DFT results

formula & space group & case & theory & remark & formation energy [eV] \\
\hline
cubic ordered KTa$_{0.75}$Nb$_{0.25}$O$_{3}$ & Im$\bar{3}$m & neutral O vacancy (next to 2 Ta), pure-element reservoirs, 40-atom supercell & SevenNet-0 (machine-learned potential) & - & 5.44 \\
trigonal Zn$_{4}$HgMgS$_{6}$ & P3m1 & neutral Zn vacancy (site 3 of 4), pure-element reservoirs, 36-atom supercell & SCAN+rVV10 & doubtful: it includes the strain energy of another functional's geometry & 4.50 \\
orthorhombic AuRb$_{4}$Br$_{3}$ & Cmmm & neutral Rb vacancy (next to 1 Au and 5 Br), pure-element reservoirs, 32-atom supercell & AM05 & doubtful: it includes the strain energy of another functional's geometry & 4.34 \\
Sc8As4S3 & C2/m & neutral As-on-S antisite (site 1 of 2), 30-atom cell, from the pure elements & r2SCAN+SOC & - & 1.13 \\
tetragonal Ga$_{7}$CuBa$_{2}$ & P4mm & neutral Ga vacancy (site 3 of 5), pure-element reservoirs, 30-atom supercell & PET-OMAD-S (machine-learned potential) & - & 1.17 \\
monoclinic ordered K$_{0.4}$Li$_{0.6}$I & C2/m & neutral Li vacancy (4-fold site), pure-element reservoirs, 30-atom supercell & SOGGA & doubtful: it includes the strain energy of another functional's geometry & 3.38 \\
K2ZnTe2 & C2/c & neutral Cu interstitial, 30-atom cell, from the pure elements & vdW-DF-C09 & doubtful: it includes the strain energy of another functional's geometry & 2.30 \\
monoclinic Ge$_{6}$Si$_{5}$C$_{3}$ & Cm & neutral C on the Ge site (site 3 of 6), pure-element reservoirs, 28-atom supercell & HSE06 & doubtful: it includes the strain energy of another functional's geometry & 1.68 \\